Calculated properties

Compound  Case  Functional  Remark  Elastic stiffness constant C11 [GPa]  Elastic stiffness constant C12 [GPa]  Elastic stiffness constant C13 [GPa]  Elastic stiffness constant C33 [GPa]  Elastic stiffness constant C44 [GPa]
wurtzite GaN with Sr on 25% of the cation sites and Ge on 25% of the cation sites  stress-free, one quasi-random Ga24Sr12Ge12N48 cell, single domain  r²SCAN  not checked against measurements; the gap is narrow, which makes responses unsure  191  98  82  225  56